DFT results

Sc3IrO (space group R-3c) by r²SCAN => density of states within about 0.2 eV of the Fermi level 0.949 states/eV per atom
MnRu2PdCo2 (space group P4mm) by HSEsol (remark: not the ground state) => density of states within about 0.2 eV of the Fermi level 0.444 states/eV per atom, spin polarisation near the Fermi level -17.74 %, largest spin moment on one atom 3.893 μB
InGeBi (space group Cm) by optB86b-vdW => density of states within about 0.2 eV of the Fermi level 0.442 states/eV per atom
Au4In3Sb (space group Cmmm) by SCAN+rVV10 => density of states within about 0.2 eV of the Fermi level 0.385 states/eV per atom
Sr2IrPt3Al4 (space group P-4m2) by GAM => density of states within about 0.2 eV of the Fermi level 0.416 states/eV per atom
Pt3Cu4Sn (space group C2/m) by optPBE-vdW => density of states within about 0.2 eV of the Fermi level 0.323 states/eV per atom
D022-MgAl3 (space group I4/mmm) by HSE06 => density of states within about 0.2 eV of the Fermi level 0.310 states/eV per atom, mean Fermi velocity 14.30 10⁵ m/s
TiRu2Ni (space group P4/mmm), lattice fixed to that of WRu2Ni by WC => density of states within about 0.2 eV of the Fermi level 1.028 states/eV per atom, mean Fermi velocity 3.786 10⁵ m/s, largest spin moment on one atom 0.000 μB
Sr2ReRhO6 (space group R-3) by PBEsol => density of states within about 0.2 eV of the Fermi level 0.560 states/eV per atom, spin polarisation near the Fermi level 24.10 %, largest spin moment on one atom 0.260 μB
TiFe4In (space group F-43m), +1.6% biaxial strain in the (111) plane by r²SCAN (remark: doubtful) => density of states within about 0.2 eV of the Fermi level 0.897 states/eV per atom, spin polarisation near the Fermi level -39.78 %, largest spin moment on one atom 2.568 μB, orbital moment of the most magnetic element 0.043 μB, energy relative to the unstrained cell 6.293 meV/atom, mean in-plane stress, positive in tension 4.035 GPa
NiPd3 (space group Cmmm) by PBEsol => density of states within about 0.2 eV of the Fermi level 1.679 states/eV per atom, mean Fermi velocity 2.587 10⁵ m/s, spin polarisation near the Fermi level -56.75 %, shear modulus (Hill average) 72.94 GPa, Young's modulus (Hill average) 195.6 GPa, largest spin moment on one atom 0.917 μB
Au2NiSn (space group P4/mmm) by HSE06 => density of states within about 0.2 eV of the Fermi level 0.342 states/eV per atom, mean Fermi velocity 9.353 10⁵ m/s, shear modulus (Hill average) 18.26 GPa, Young's modulus (Hill average) 52.44 GPa, elastic constant C11 162.1 GPa, elastic constant C12 150.7 GPa